CsLaTeCl₂ in Cmcm by r²SCAN+rVV10 → calculated lowest direct bandgap including spin-orbit interaction 1.34 eV
ZrS2IBr in P-1 by r²SCAN+rVV10 → calculated lowest direct bandgap including spin-orbit interaction 1.62 eV
Na3LaY2Te6 in C2/m by r²SCAN+rVV10 → calculated lowest direct bandgap including spin-orbit interaction 1.95 eV
Cs2TaSBr5 in I4mm by r²SCAN+rVV10 → calculated lowest direct bandgap including spin-orbit interaction 2.02 eV
CsLiPbCl₆ in P312 by r²SCAN+rVV10 → calculated lowest direct bandgap including spin-orbit interaction 2.15 eV
LiAc₂NbO₆ in P2₁/c by r²SCAN → calculated lowest direct bandgap including spin-orbit interaction 4.03 eV
RbAgCu₂I₄ in I222 by r²SCAN+rVV10 → calculated lowest direct bandgap including spin-orbit interaction 2.84 eV
Cs₇TaP₄ in Pmn2₁ by r²SCAN+rVV10 → calculated lowest direct bandgap including spin-orbit interaction 1.29 eV